DFT results

Task: estimate the HSE result for the B_C–B_C center in 3C-carborundum (3C polytype, charge +1, spin 1/2, about Cs symmetry, nucleus: C with 4 Si at 1.85 to 1.89 Å, 3.01 Å from the atom with the most spin) (remark: probably depends on the cell's size).
Answer: carbon-13 contact hyperfine coupling 5.29 MHz, b(¹³C) (where A∥ = a + 2b) 3.78 MHz, local spin population from Voronoi analysis 0.036 electrons, local s-channel spin population (PAW-sphere projection) 0.001 electrons and p-projected spin magnetization within the atom's PAW sphere 0.023 electrons